La3CeO4Se3 (Amm2)
functional: r2SCAN meta-GGA
magnetization M: 0.00 μ_B/atom

Fr3Ce(PO4)2 (#164)
functional: r2SCAN+U
NN P–O separation: 1.52 angstrom
NN Ce–O separation: 2.39 angstrom
NN Fr–O separation: 3.02 angstrom

Pd5Ag2Au5 (#12)
functional: r2SCAN meta-GGA
remark: metallic, and in good metals electrons carry most of the heat
bulk/shear modulus ratio: 3.91
longitudinal elastic wave velocity (vl): 3.78 km s⁻¹
transverse wave speed cT: 1.65 km s⁻¹
Debye sound velocity vD: 1.86 km s⁻¹
Debye temperature TD: 219 K
amorphous limit of the lattice thermal conductivity: 0.61 W/(m·K)

Ca3H5Cl (Cmcm)
functional: r2SCAN meta-GGA
mean net atomic charge of Ca from Bader analysis: 1.50 e
mean net atomic charge of H from Bader analysis: -0.73 e
mean net atomic charge of Cl from Bader analysis: -0.85 e

LaMg14Al (#38)
functional: r2SCAN meta-GGA
remark: metallic, and in good metals electrons carry most of the heat
bulk/shear modulus ratio: 3.99
longitudinal elastic wave velocity (vl): 4.83 km s⁻¹
transverse wave speed cT: 2.09 km s⁻¹
Debye sound velocity vD: 2.37 km s⁻¹
Debye temperature TD: 246 K
amorphous limit of the lattice thermal conductivity: 0.61 W/(m·K)

Y4N2S3 (#12)
functional: r2SCAN meta-GGA
elastic stiffness C44: 51.7 GPa
elastic stiffness C55: 32.1 GPa
elastic stiffness C66: 61.6 GPa
elastic stiffness C15: -14.2 GPa
elastic stiffness C25: -6.7 GPa
elastic stiffness C35: -2.8 GPa

Ba2AgZn3 (Fmmm)
functional: r2SCAN meta-GGA
electron occupation of the 5p subshell per barium atom: 6.0
mean energy of the filled barium 5p states measured from the Fermi level: -14.05 eV
electron occupation of the 4d subshell per silver atom: 9.9
mean energy of the filled silver 4d states measured from the Fermi level: -5.03 eV
electron occupation of the 3d subshell per zinc atom: 10
mean energy of the filled zinc 3d states measured from the Fermi level: -7.43 eV

Zr3NiRu2 (#123)
functional: r2SCAN meta-GGA
cell volume per atom: 17.0 Å³/atom